With PBEsol, we obtain for PdNi7Ge7Si (space group Pm) (+0.8% biaxial strain in the (001) plane) a density of states N(E) averaged over approximately E_F ± 0.4 eV of 0.345 states/eV per atom.

Calculations on Pd₅Zn₅Zr₂ (space group No. 8) with PBE yield a density of states N(E) averaged over approximately E_F ± 0.4 eV of 0.521 states/eV per atom.

Calculations on Se₅Sn₃TaTe₃ (space group No. 6) with vdW-DF-cx yield a density of states N(E) averaged over approximately E_F ± 0.4 eV of 0.450 states/eV per atom.

Calculations on Nb3CN2 (space group Pmmn) with LDA yield a density of states N(E) averaged over approximately E_F ± 0.4 eV of 0.462 states/eV per atom.

Calculations on Li2W3O9 (space group P-3m1) with PBEsol yield a density of states N(E) averaged over approximately E_F ± 0.4 eV of 0.162 states/eV per atom.

With PBEsol, we obtain for Ge₂TiZr (space group No. 51) (+2% biaxial strain in the (001) plane) a density of states N(E) averaged over approximately E_F ± 0.4 eV of 0.572 states/eV per atom, a strain energy E_s of 7.534 meV/atom and a mean in-plane stress σ_∥ (positive = tensile) of 3.147 GPa.

With LDA, we obtain for TiVO4 (space group P21/c) (-1.5% biaxial strain in the (001) plane) a density of states N(E) averaged over approximately E_F ± 0.4 eV of 0.431 states/eV per atom, a near-E_F spin polarization of 87.28 % and a largest atomic spin magnetic moment of 1.036 Bohr magnetons.

With r2SCAN, we obtain for PbTiCSn (space group P3m1) (at 8 GPa) a density of states N(E) averaged over approximately E_F ± 0.4 eV of 0.484 states/eV per atom.